DFT results

With r2SCAN with HSE06 band edges, we obtain for a Ba<sub>Ti</sub> center in anatase (TiO<sub>2</sub>) (remark: a further charge may be stable) a highest thermodynamically stable charge state of 0.00 e and a lowest thermodynamically stable charge state of -2 e. Calculations on the etch reaction MgO(s) + 2 Htfac(g) → Mg(tfac)2(g) + H2O(g) (tfac = trifluoroacetylacetonate) of periodic bulk crystal of MgO [Fm-3m] with HSE06-D3(BJ)//r2SCAN+rVV10 (remark: only r2SCAN+rVV10 has a lab check's verdict) yield an overall reaction energy per atom removed of 0.43 eV. Calculations on a Ga atom (bonded to 4 O; to 5 O without the defect; 2.82 Å from the defect) at an O vacancy holding one H (charge -1; as H on metal; the missing O was bonded to 3 In; nearest metals In at 1.7 Å, In at 2.1 Å, In at 2.3 Å, Ga at 3.0 Å and Zn at 3.1 Å) in amorphous multicomponent oxide with In, Ga and Zn cations in a mole ratio of 4:2:3 with HSE06 on r2SCAN geometries (remark: such values missed their lab check; a learned potential made the glass; it may ionize in a larger cell; metals trap two of the electrons, and in HSE06 such forms are almost never as stable as charge +1; the sign means little, as η is near 1) yield a C_Q(⁷¹Ga) of 12.1 MHz. With r2SCAN+rVV10, we obtain for NH<sub>2</sub> on β-Si<sub>3</sub>N<sub>4</sub>(0001) (6.0 F/nm², 6.0 NH/nm²) (coverage 0.67 per nm², intact) a net Bader charge of the adsorbate of 0.03 e, a shift in the local vacuum level above the surface upon adsorption of -0.37 eV and an absolute Hirshfeld spin moment of the adsorbate of 0.95 μB.